DFT results

We ran r²SCAN+rVV10 on CrMoRu6Al4 (No. 38) and found that its DOS within ~0.4 eV of E_F is 0.449 states/eV per atom, its spin polarization ratio near the Fermi energy is 25.56 % and its largest atomic spin magnetic moment is 2.356 μB. We ran PET-MAD-S 1.6 (machine-learned potential) on sulfur replacing arsenic (SAs) (site 2 of 2) in TaNb3As2P2 (No. 5) (1 in every 8 substituted) and found that its substitutional energy is -0.66 eV. We ran BEEF-vdW on selenium replacing sulfur (SeS) in Sc2InS4 (No. 141) (1 in every 16 substituted) and found that its DOS within ~0.4 eV of E_F is 0.401 states/eV per atom. We ran MACE-MPA-0 (machine-learned potential) on antimony replacing iridium (SbIr) in Ba2Ir3O9 (No. 197) (1 in every 6 substituted) and found that its substitutional energy is -2.06 eV. When Ta2NbWCo2 (Fmm2) is calculated with AM05, the DOS within ~0.4 eV of E_F is 0.929 states/eV per atom. We ran optB86b-vdW on the (10-11) surface of AlB2-type MgB2 (P6/mmm) (12.7 Å film) and found that its work function φ is 3.72 eV. We ran HISS on the (001) surface of YGaF6 (Fm-3m) (16.2 Å film) and found that its ionisation energy is 11.26 eV. When a neutral missing titanium atom (VTi) in TiWB2 (No. 38) (cell size N_atoms = 28) is calculated with r2SCAN, the average outward displacement of the defect's nearest neighbors is -0.016 Å and the displacement d_max of the most displaced host atom is 0.043 Å. When a nanosheet of PdNb2S4Se2 (No. 12) (2L) is calculated with rVV10, the DOS within ~0.2 eV of E_F is 0.174 states/eV per atom. We ran OFR2 on SrCaAs2P4 (No. 1) and found that its volume per atom is 22.1 Å3/atom. We ran HSE06 on a thin film exposing the (100) face of NiAu5 (t_film ≈ 13 Å, surface ∥ parent {100}_tet, Zn replacing the outermost Au) and found that its work function φ is 3.97 eV. When tantalum replacing vanadium (Ta_V) in shcherbinaite (vanadium pentoxide) (1 in every 8 substituted) is calculated with HSE06 (remark: doubtful: it relaxed to a cell whose proportions differ from the given one's by over 8%), the substitutional energy is -1.28 eV. We ran PBEsol on Ir substituting for Co in CoNi2Zn (I4/mmm) (1 in 8) and found that its DOS within ~0.4 eV of E_F is 1.116 states/eV per atom, its spin polarization ratio near the Fermi energy is -50.56 %, its total spin moment per cell is 16.72 μB and its largest atomic spin magnetic moment is 1.524 μB. We ran PBEsol on a (10-10) film of TiPdIn (about 8 Å thick, with Mg for the outermost In) and found that its work function φ is 3.95 eV. We ran r²SCAN+D3(BJ)-ATM on Cs4RhO4 (010) (No. 12) (slab thickness = 9.9 Å) and found that its ionisation energy is 3.52 eV. We ran mBEEF on ZrAu3 (100) (No. 59) (slab thickness = 12.0 Å) and found that its DOS within ~0.2 eV of E_F is 0.578 states/eV per atom. When a neutral missing iron atom (VFe) in Mg2FeRh4Ge (No. 123) (32 atoms per supercell, pure elements as reference) is calculated with r²SCAN+rVV10, the formation energy E_f is 2.82 eV. When TaPd8 (100) (No. 139) (slab thickness = 16.5 Å) is calculated with BLYP, the work function φ is 4.31 eV. When zinc-blende CdSe (F-43m) is calculated with DD-r²SCANH, the calculated energy gap is 1.82 eV. In the lab, it shows a band gap of 1.7 eV (sphalerite, 300 K, direct). When Ge2SeTe (11-20) (No. 160) (slab thickness = 8.2 Å) is calculated with HSE06, the ionisation energy is 5.18 eV. We ran r2SCAN on Ba2Au6Ge3 (10-10) (No. 189) (slab thickness = 20.5 Å) and found that its ⟨d_NN⟩ is 2.690 Å, its slab thickness between the outermost nuclei is 18.55 Å and its minimum interatomic distance is 2.516 Å. When AgCo4MnTe8 (No. 216) is calculated with PBEsol, the DOS within ~0.4 eV of E_F is 0.427 states/eV per atom, the spin polarization ratio near the Fermi energy is -4.96 % and the largest atomic spin magnetic moment is 3.501 μB. We ran r²SCAN+D3(BJ) on Pd substituting for Sb (site 2 of 3) in SbTe (P-3m1) (1 in 24) (remark: doubtful: the moment doesn't fit the electron count, so bands are partly filled on this k-mesh) and found that its total spin moment per cell is 1.222 μB and its largest atomic spin magnetic moment is 0.452 μB. We ran HSE06 on CsScS2 (No. 166) and found that its calculated widest gap in the density of states around E_F is 2.621 eV and its calculated energy of the lowest unoccupied state relative to the highest occupied state is 2.621 eV. When ZrTiZn4Al10 (No. 2) is calculated with HSE06, the calculated energy gap is 0.00 eV. When SrCaRhGa (11-20) (No. 160) (slab thickness = 6.4 Å) is calculated with PBEsol, the work function φ is 3.14 eV. We ran SevenNet-0 (machine-learned potential) on a neutral hydrogen interstitial (H_i) in RbNaPtF6 (No. 149) (27 atoms per supercell, pure elements as reference) and found that its formation energy E_f is -0.79 eV. We ran r2SCAN on gallium replacing aluminum (GaAl) (site 3 of 6) in Al4As3Sb (No. 8) (1 in every 24 substituted) and found that its substitutional energy is 0.40 eV. When Ge2SnClF7 (No. 8) is calculated with HSE06 (remark: doubtful: it includes the strain energy of another functional's geometry), the enthalpy of mixing ΔH_mix from the C2/m end members Ge2SnF8 and Ge2SnCl8 is 11.27 meV per atom. We ran LDA on the (110) surface plane of Pd2Si (palladium silicide) (No. 225) (slab thickness = 12.0 Å) and found that its DOS within ~0.2 eV of E_F is 0.347 states/eV per atom. When a neutral missing silicon atom (VSi) (site 1 of 3) in Pt9NiSi5 (No. 119) (cell size N_atoms = 30) is calculated with HSE06, the DOS within ~0.4 eV of E_F is 0.235 states/eV per atom. When CsPdBr3 (010) (No. 12) (slab thickness = 16.1 Å) is calculated with HSE06, the ionisation energy is 7.13 eV.